{"formula": "SrPbMo2O8", "sg": "I-4", "case": "-1.6% uniaxial strain along [001]", "xc": "HSE06+BSE", "energy of the lowest bright exciton [eV]": 3.703, "refractive index at 589 nm with excitons": 2.278}
{"formula": "CCl2F2", "sg": "#43", "case": "under 3 GPa", "xc": "HSE06+BSE", "remark": "doubtful: the result may have an error that comes from the set-up or the analysis", "energy of the lowest bright exciton [eV]": 5.189}
{"formula": "H2ILi", "sg": "#11", "case": "+1.5% equibiaxial strain in (001), other strain components zero", "xc": "HSE06+BSE", "energy of the lowest bright exciton [eV]": 4.656, "refractive index at 589 nm with excitons": 1.978}